Simulation summary

Within optB88-vdW, neutral antisite Pd on the Ag sublattice (Pd_Ag) in tetragonal Ag4Pd2Ca (space group No. 139) (28-atom supercell, elemental reference states) (remark: doubtful: it includes the strain energy of another functional's geometry) is found to have a ΔEf of -0.34 eV.

Within DFT (PBEsol), a neutral Mn vacancy (V_Mn) in rhombohedral WMn3O6 (space group No. 148) (40-atom supercell, elemental reference states) (remark: not the ground state) is found to have a ΔEf of 0.14 eV.

Within PET-MAD-S 1.6 (machine-learned potential), a neutral Y vacancy (V_Y) (site 1 of 2) in tetragonal Y8Si5As (space group No. 82) (28-atom supercell, elemental reference states) is found to have a ΔEf of 3.31 eV.

Within PET-OMat-S (machine-learned potential), neutral antisite Te on the S sublattice (Te_S) (site 3 of 3) in trigonal V2Mo2S3Te5 (space group No. 156) (36-atom supercell, elemental reference states) (remark: doubtful: it includes the strain energy of another functional's geometry) is found to have a ΔEf of 0.58 eV.

A neutral Cu vacancy in Ba2MgCu2 (space group P4/mbm) (40-atom cell, from the pure elements) was studied in N12 (remark: doubtful: it includes the strain energy of another functional's geometry), where its ΔEf equals -0.15 eV.

Within r2SCAN+rVV10, a neutral Li vacancy in Li2MnI5 (space group Cm) (32-atom cell, from the pure elements) (remark: doubtful: it includes the strain energy of another functional's geometry) is found to have a ΔEf of 3.39 eV.

Neutral antisite vanadium on the Ga sublattice in hexagonal GaNiV (space group No. 194) (36-atom supercell, elemental reference states) was studied in r2SCAN+rVV10 (remark: doubtful), where its ΔEf equals -0.68 eV.

A neutral Au vacancy (V_Au) (site 1 of 3) in tetragonal Al3Au4La2Si (space group No. 115) (30-atom supercell, elemental reference states) was studied in DFT (PBEsol), where its ΔEf equals 1.95 eV.

A neutral S vacancy (V_S) (site 3 of 3) in orthorhombic Ga2Na2GeS6 (space group No. 43) (44-atom supercell, elemental reference states) was studied in MACE-MPA-0+D3(BJ) (machine-learned potential), where its ΔEf equals 1.86 eV.

A neutral Ti vacancy (V_Ti) in trigonal TiHfGe (space group No. 157) (27-atom supercell, elemental reference states) was studied in hybrid DFT (HSE06) (remark: doubtful: it includes the strain energy of another functional's geometry), where its ΔEf equals 2.99 eV.

Within PET-OMat-S+D3(BJ) (machine-learned potential), neutral antisite Ga on the In sublattice (Ga_In) in rhombohedral Ga2InScN4 (space group No. 166) (32-atom supercell, elemental reference states) is found to have a ΔEf of -0.63 eV.

A neutral Si vacancy (V_Si) (site 4 of 6) in tetragonal Si11C (space group No. 115) (supercell of 48 atoms, under silicon-rich conditions) was studied in AM05 (remark: doubtful: it includes the strain energy of another functional's geometry), where its ΔEf equals 2.98 eV.